First-principles data

* O/Au(111): HSE06 (our DFT code, free layers: 2, k points: 12, layers: 4) adsorption energy E_ads of O at 1/4 monolayer 0.40 eV, Δφ(θ = 1/4 ML) 0.74 eV
* oxygen chemisorbed on a one-atom-thick tungsten overlayer on the (110) face of molybdenum: r²SCAN (VASP, free layers: 2, k points: 12, layers: 4) adsorption energy E_ads of O at 1/4 monolayer -4.26 eV, Δφ(θ = 1/4 ML) -0.15 eV
* atomic oxygen on the Ru monolayer supported on Pd(111) at a strain of -2%: r²SCAN (our DFT code) adsorption energy E_ads of O at 1/4 monolayer -3.11 eV
* oxygen adsorbed on a single atomic layer of rhodium over ruthenium on osmium (0001) subjected to +1.6% strain: the mean of r²SCAN and BEEF-vdW adsorption energy E_ads of O at 1/4 monolayer -1.98 eV, incremental adsorption energy of O from 1/4 to 1/2 ML coverage -1.38 eV, E(swapped) − E(unswapped) for the top two layers under oxygen 0.006 eV/atom